{"formula": "the gas-phase reaction InCl2(OEt) → InCl(OEt) + Cl", "xc": "ωB97M(2)//PBE0-D3(BJ)", "remark": "not checked against measurements", "bond-breaking enthalpy at 298 K [kJ/mol]": 365.5}
{"formula": "gas-phase reaction In(iPr)Cl2 → InCl2 + iPr", "xc": "CCSD(T)//PBE0-D3(BJ)", "remark": "not checked against measurements", "bond-breaking enthalpy at 298 K [kJ/mol]": 234.4}
{"formula": "the gas-phase reaction LaF → La + F", "xc": "PBE0-D3(BJ)", "remark": "not checked against measurements; spin-orbit coupling is treated only roughly; a ground state's spin is unsure", "bond-breaking enthalpy at 298 K [kJ/mol]": 643.3, "ΔrS(298 K, 1 bar) [J/(mol K)]": 102}
{"formula": "gas-phase reaction YCl3 → YCl2 + Cl", "xc": "ωB97M(2)//PBE0-D3(BJ)", "remark": "not checked against measurements", "bond-breaking enthalpy at 298 K [kJ/mol]": 507.1}
{"formula": "the gas-phase reaction Ti(NMe2) → Ti + NMe2", "xc": "CCSD(T)//PBE0-D3(BJ)", "remark": "not checked against measurements; a ground state's spin is unsure; the program warned about an electronic state", "bond-breaking enthalpy at 298 K [kJ/mol]": 269.8}
{"formula": "gas-phase reaction AlH2Br → AlH2 + Br", "xc": "CCSD(T)//PBE0-D3(BJ)", "remark": "not checked against measurements", "bond-breaking enthalpy at 298 K [kJ/mol]": 432.3}
{"formula": "gas-phase reaction TaEt5 → TaEt4 + Et", "xc": "CCSD(T)//PBE0-D3(BJ)", "bond-breaking enthalpy at 298 K [kJ/mol]": 233.9}
{"formula": "gas-phase reaction TaCl3(OH)2 → TaCl2(OH)2 + Cl", "xc": "r²SCAN-D4//PBE0-D3(BJ)", "bond-breaking enthalpy at 298 K [kJ/mol]": 404.2}
{"formula": "gas-phase reaction Ru(EtCp)Et(CO)2 → RuEt(CO)2 + EtCp", "xc": "ωB97M-V//PBE0-D3(BJ)", "remark": "not checked against measurements; unsure, as CCSD(T) disagrees", "bond-breaking enthalpy at 298 K [kJ/mol]": 364.8, "ΔrG (298 K, 1 bar) [kJ/mol]": 300, "ΔrG (500 K, 1 bar) [kJ/mol]": 255, "ΔrG (700 K, 1 bar) [kJ/mol]": 210}
{"formula": "gas-phase reaction SiCl3(OSiH3) → SiCl3 + OSiH3", "xc": "ωB97M-V//PBE0-D3(BJ)", "remark": "not checked against measurements", "bond-breaking enthalpy at 298 K [kJ/mol]": 561.6, "ΔrG (298 K, 1 bar) [kJ/mol]": 512, "ΔrG (500 K, 1 bar) [kJ/mol]": 475, "ΔrG (700 K, 1 bar) [kJ/mol]": 439}
{"formula": "the gas-phase reaction Ge(allyl)Cl3 → GeCl3 + allyl", "xc": "CCSD(T)//PBE0-D3(BJ)", "remark": "not checked against measurements; the program warned about an electronic state", "bond-breaking enthalpy at 298 K [kJ/mol]": 274.5}
{"formula": "gas-phase reaction WCp2H2 → WCp2H + H", "xc": "CCSD(T)//PBE0-D3(BJ)", "remark": "not checked against measurements", "bond-breaking enthalpy at 298 K [kJ/mol]": 312.8}
{"formula": "gas-phase reaction IrBr3 → IrBr2 + Br", "xc": "ωB97M(2)//PBE0-D3(BJ)", "remark": "not checked against measurements; a ground state's spin is unsure; spin-orbit coupling is treated only roughly", "bond-breaking enthalpy at 298 K [kJ/mol]": 210.0}
{"formula": "the gas-phase reaction Zr(CH2Ph)(NMe2)3 → Zr(NMe2)3 + CH2Ph", "xc": "ωB97M-V//PBE0-D3(BJ)", "remark": "not checked against measurements", "bond-breaking enthalpy at 298 K [kJ/mol]": 283.3, "ΔrG (298 K, 1 bar) [kJ/mol]": 227, "ΔrG (500 K, 1 bar) [kJ/mol]": 186, "ΔrG (700 K, 1 bar) [kJ/mol]": 145}
{"formula": "gas-phase reaction InF2 → InF + F", "xc": "CCSD(T)//PBE0-D3(BJ)", "remark": "not checked against measurements", "bond-breaking enthalpy at 298 K [kJ/mol]": 235.3}
{"formula": "gas-phase reaction SiMe3(OCH2CF3) → SiMe3 + OCH2CF3", "xc": "ωB97M(2)//PBE0-D3(BJ)", "remark": "not checked against measurements", "bond-breaking enthalpy at 298 K [kJ/mol]": 505.5}